First-principles data

| Crystal | System | Method | Remark | Result |
|---|---|---|---|---|
| N vacancy near the interface of SiO2 on Si3N4 (model 2) | z = 2.2 Å into a-Si<sub>3</sub>N<sub>4</sub> (z = 0 at interface 2), bonding neighbors: 3 Si | HISS | one site in one model; the same calculation in HSE06 missed its lab check | transition level above valence band of amorphous Si3N4 (+1/-1) 3.45 eV |
| a Ga vacancy near the interface of Si3N4 on the polar faces of Al0.25Ga0.75N | 0.7 Å into the Al0.25Ga0.75N from interface 1, the metal face, (0001), of Al0.25Ga0.75N against Si3N4, at a site bonded to 4 N | HSE06 | one site in one model; includes a wider rearrangement of the stack; not converged with the cell's size; this method missed its lab check | transition level above valence band of amorphous Si3N4 (+3/+1) 0.17 eV; transition level below conduction band of amorphous Si3N4 (+3/+1) 4.27 eV |